- Cu2SnCl6 in R-3, two-dimensional structure, 1-layer: HSE06+D3 cleaving energy 0.18 J m-2
- (100) Sc6RuCo surface in I4/mmm, slab thickness = 8.9 Å: HSE (remark: doubtful: it includes the strain energy of another functional's geometry) E_surf 1.43 J m-2
- In2GaSb3 in Imm2: GGA-PBEsol cell volume per atom 32.5 Å³/atom
- Ta5W2 in R-3m: EAM (force field) lowest Γ-point phonon frequency excluding acoustic modes (imaginary reported as negative) 98.18 cm^-1
- (110) HfZrTi2N4 surface in P4mm, slab thickness = 4.4 Å: GGA-PBEsol E_surf 1.56 J m-2
- (010) CuZnGaSe3 surface in Cm, slab thickness = 5.9 Å: GGA-PBEsol E_surf 0.43 J m-2
- Mo4SSe5Te2 in P1, neutral Se vacancy (site 3 of 5), 24-atom supercell, referenced to the pure elements: r²SCAN+rVV10 formation energy 3.40 eV
- NbMoW12Al2 in C2/m: HSE theoretical band-gap energy 0.00 eV